Crystal  Space group  Theory  Remark  Result
Hf₂PdZn  Fm-3m  GGA-PBEsol  -  bulk modulus K 145 GPa
Cd₃Zn₃S₂Te₄  P3m1  HSE  -  calculated minimum direct band gap 0.927 eV
Ni₂SSe₂  R-3m  v2-sregTM  -  calculated bandgap 0.00 eV
CuF₂  I4/mmm  TM  not the ground state  magnetic moment per atom 0.00 μB per atom